Computed values

r2SCAN gives Zr$_6$Zn$_{23}$C (space group Fm$\bar{3}$m) a formation energy of -0.4 eV per atom.
r2SCAN gives K$_3$Y(PO$_4$)$_2$ (space group P$\bar{3}$m1) a formation energy of -2.8 eV per atom.
r2SCAN predicts that Sc$_2$ZrCo (space group P4/mmm) has a formation energy of -0.1 eV per atom.
r²SCAN+rVV10 gives CsScP$_2$Se$_2$S$_5$ (space group C2) a formation energy of -0.9 eV per atom.
r2SCAN gives chopinite magnesium phosphate (space group P2$_1$/c) a formation energy of -2.8 eV per atom. Experiment gives Mg3(PO4)2 (P21/c) a formation enthalpy of -3780.7 kJ/mol (farringtonite, 298 K).
r2SCAN predicts that CsIF4 (space group I4/mcm) has a formation energy of -2.1 eV per atom.
r2SCAN gives VW$_2$Al (space group P4$_2$/mmc) a formation energy of -0.1 eV per atom.
r2SCAN gives NaAgSe (space group Pnma) a formation energy of -0.7 eV per atom.
r2SCAN predicts that Ce2NpN4 (space group Pbam) has a formation energy of -1.6 eV per atom.
r2SCAN gives Ca$_5$Sn$_3$ (space group I4/mcm) a formation energy of -0.7 eV per atom.
r2SCAN gives Sc$_2$MgRh$_2$ (space group Immm) a formation energy of -0.7 eV per atom.
r2SCAN gives CaLaPdCu (space group Amm2) a formation energy of -0.5 eV per atom.
r2SCAN predicts that ScRu2Si (space group P4/mmm) has a formation energy of -0.7 eV per atom.
r2SCAN predicts that La$_2$Rh$_3$Sn$_5$ (space group Cmc2$_1$) has a formation energy of -0.8 eV per atom.
r2SCAN gives Pt$_4$Au$_5$ (space group I4/mmm) a formation energy of 0.0 eV per atom.
r2SCAN predicts that Li$_4$Sr$_2$CaSb$_4$ (space group Immm) has a formation energy of -1.0 eV per atom.
r2SCAN gives Ti$_5$MoPd$_4$ (space group P4/mmm) a formation energy of -0.5 eV per atom.
r2SCAN gives PaCu4Ag (space group F-43m) a formation energy of -0.1 eV per atom.
r2SCAN gives Ni5CuZn6 (space group Cmmm) a formation energy of -0.2 eV per atom.
r2SCAN gives Nb$_3$Fe (space group Pm$\bar{3}$n) a formation energy of 0.0 eV per atom.
r2SCAN predicts that ZrTa$_2$Ga$_4$ (space group I4/mmm) has a formation energy of -0.4 eV per atom.
r2SCAN gives Ca$_5$NbN$_5$ (space group Pbcm) a formation energy of -1.3 eV per atom.
r2SCAN predicts that Y$_2$Ni$_4$Ga$_3$Si (space group P$\bar{4}$m2) has a formation energy of -0.6 eV per atom.
r2SCAN gives YRhSi (space group P21/c) a formation energy of -1.1 eV per atom.
r2SCAN gives ordered Ba$_{0.5}$Sr$_{0.5}$Ni$_2$Ge (space group P$\bar{6}$m2) a formation energy of -0.4 eV per atom.
r2SCAN gives Ag$_3$BiS$_3$ (space group R$\bar{3}$) a formation energy of -0.2 eV per atom.
r2SCAN predicts that CeFeSi$_2$ (space group P$\bar{1}$) has a formation energy of -0.6 eV per atom.
r2SCAN gives KBe2(BO3)F2 (space group R-3c) a formation energy of -3.0 eV per atom.
r²SCAN+U+rVV10 gives Ag$_2$CdMnBr$_6$ (space group R3) a formation energy of -0.8 eV per atom.
r²SCAN+rVV10 predicts that CaRe2O8 (space group P-3m1) has a formation energy of -2.2 eV per atom.
r²SCAN+U+rVV10 predicts that CsCu$_2$TcI$_8$ (space group C2/m) has a formation energy of -0.5 eV per atom.
r2SCAN gives Mg$_3$PdAu$_2$ (space group P4/mmm) a formation energy of -0.6 eV per atom.